{"compound": "Nb2CoRu3", "space_group": "Cmmm, #65", "method": "mBEEF", "mean density of states in a window of roughly ±0.2 eV centred on E_F [states/eV per atom]": 0.832}
{"compound": "Li7Cu", "space_group": "Fm-3m, #225", "method": "HSE06", "mean density of states in a window of roughly ±0.2 eV centred on E_F [states/eV per atom]": 0.387}
{"compound": "Ag4Al", "space_group": "R-3m, #166", "method": "PBEsol", "mean density of states in a window of roughly ±0.2 eV centred on E_F [states/eV per atom]": 0.285, "G_VRH [GPa]": 34.22, "VRH Young's modulus [GPa]": 93.38, "elastic modulus C11 [GPa]": 163.3, "elastic modulus C12 [GPa]": 94.68, "elastic modulus C13 [GPa]": 81.74}
{"compound": "Al5PAs4", "space_group": "R-3m, #166", "system": "uniaxial strain ∥ [0001]: +3.6%, transverse dimensions constant", "method": "PBEsol", "mean density of states in a window of roughly ±0.2 eV centred on E_F [states/eV per atom]": 0.361, "strain energy per atom [meV atom⁻¹]": 8.689, "uniaxial stress (+ tensile, − compressive) [GPa]": 4.390}